DFT results

Task: estimate the r2SCAN+rVV10 result for one N atom on free-standing monolayer h-BN with a four-atom hole (one N and its three neighbours) whose 6 rim atoms each carry one H (landing-site geometry) (remark: bonds of the sheet break open).
Answer: distance to the membrane center plane 1.04 Å, Bader net charge Q_N -0.90 e, m_N within the PAW augmentation sphere 0.39 μ_B, shortest distance from the guest N to the sheet's N 1.32 Å, minimum interatomic distance d_min between guest nitrogen and the sheet's boron 1.43 Å and maximum displacement d_max of any atom in the sheet 2.02 Å

Task: estimate the r2SCAN+rVV10 result for one Si atom on free-standing monolayer h-BN with an O-substituted single B vacancy (its 3 rim atoms replaced by O) (landing-site geometry) (remark: bonds of the sheet break open).
Answer: distance to the membrane center plane 1.50 Å, Bader net charge Q_Si 1.34 e, m_Si within the PAW augmentation sphere 0.00 μ_B, minimum interatomic distance d_min between guest silicon and the sheet's oxygen 1.66 Å, minimum interatomic distance d_min between guest silicon and the sheet's boron 2.07 Å and maximum displacement d_max of any atom in the sheet 2.30 Å

Q: What does r2SCAN+rVV10 give for one Br atom on free-standing graphene with a V2 defect (at the transition state for permeation) (remark: bonds of the sheet break open)?
A: The distance to the membrane center plane is 1.03 Å, the Bader net charge Q_Br is 0.39 e, the m_Br within the PAW augmentation sphere is 0.05 μ_B, the minimum interatomic distance d_min between guest bromine and the sheet's carbon is 1.90 Å, the maximum displacement d_max of any atom in the sheet is 0.78 Å and the ΔE_def of the membrane is 2.88 eV.